Simulation summary

r²SCAN+SOC predicts that the (100) surface of Ti$_4$MoN$_4$ (#87) (9.9 Å film) has a density of states within about 0.2 eV of the Fermi level of 0.512 states/eV per atom.